Calculated properties

P in an interstitial position (P(i)) in orthorhombic TiSi2 [Fddd, orthorhombic] (P pushes one Si aside and takes its lattice position, P2 atmosphere at 1 bar, barring compound formation) was studied in PBEsol on rescaled r2SCAN geometries (remark: not checked against measurements; the lowest interstitial has a host atom off its site, which may take a high barrier to reach; in the undisturbed crystal it would dissolve less, bind to vacancies more strongly and perhaps move faster), where its log₁₀ solubility of P (P/host atomic ratio) at 100 °C equals -16.6, its log₁₀ solubility of P (P/host atomic ratio) at 400 °C equals -10.9 and its log₁₀ solubility of P (P/host atomic ratio) at 800 °C equals -8.2.